Hf₂VS₂Se₄ in P3m1, on the lattice of Hf2ZrS2Se4
functional: PBEsol+DMFT
theoretical energy band gap: 0.00 eV

LaInO3 in P63/mmc, -1.2% biaxial strain in the (0001) plane
functional: r2SCAN
theoretical energy band gap: 2.71 eV